Computed values

* C_O near the a-HfO2/a-In3GaZn2O8 interface, a-In3GaZn2O8 side of interface 2, d = 6.4 Å: TASK (remark: one site in one model; the glass itself may hold the carrier; includes a wider rearrangement of the stack; the same calculation in HSE06 missed its lab check) E(+6/+4) − E_V, with E_V of amorphous In3GaZn2O8 1.34 eV